Task: estimate the HSE06 with spin-orbit coupling where it matters, at 300 K result for Ti$_{2}$SnO$_{6}$ in P4$_{2}$/mnm.
Answer: density of states effective mass for electrons m$_{de}$ with the HSE06 hybrid functional 1.29 m_0

Q: What does HSE06 with spin-orbit coupling where it matters, at 300 K give for HgCd5O6 in C2/m?
A: The density of states effective mass for electrons m$_{de}$ with the HSE06 hybrid functional is 0.15 m_0.

Task: estimate the HSE06 with spin-orbit coupling where it matters, at 300 K result for Ga$_{2}$GeS in I-42d (carriers: electrons).
Answer: density of states effective mass for electrons m$_{de}$ with the HSE06 hybrid functional 0.10 m_0

Task: estimate the HSE06 with spin-orbit coupling where it matters, at 300 K result for ordered Ga$_{0.5}$Al$_{0.5}$N in Pna2$_{1}$.
Answer: density of states effective mass for electrons m$_{de}$ with the HSE06 hybrid functional 0.27 m_0

Task: estimate the HSE06 with spin-orbit coupling where it matters, at 300 K result for BaMg2O3 in Cmc21.
Answer: density of states effective mass for electrons m$_{de}$ with the HSE06 hybrid functional 0.38 m_0

Task: estimate the HSE06 with spin-orbit coupling where it matters, at 300 K result for wulfenite (PbMoO4) in I41/a.
Answer: density of states effective mass for electrons m$_{de}$ with the HSE06 hybrid functional 4.15 m_0

Task: estimate the HSE06 with spin-orbit coupling where it matters, at 300 K result for ScInO$_{3}$ in R3c.
Answer: density of states effective mass for electrons m$_{de}$ with the HSE06 hybrid functional 0.40 m_0

Q: What does HSE06 with spin-orbit coupling where it matters, at 300 K give for AgPtO$_{2}$ in P2/m?
A: The density of states effective mass for electrons m$_{de}$ with the HSE06 hybrid functional is 1.19 m_0.